First-principles data

1. Si$_{0.77}$Y$_{0.13}$Mg$_{0.1}$O$_{1.835}$ glass: DFT-r2SCAN (remark: a learned potential made the glass) static relative permittivity 6.23
2. Ag$_{10}$Ge$_{21}$Se$_{37}$Si$_{32}$ glass: r²SCAN with HSE06's shift (remark: a learned potential made the glass) index of refraction at 1550 nm 3.905